PBEsol run on Mg3CuS2Te2 (C2) finished: calculated VBM–CBM gap = 0.0 eV
vdW-DF2 run on (001) Ni6Cu5Al surface (Immm), d_slab = 16.0 Å finished: calculated VBM–CBM gap = 0.0 eV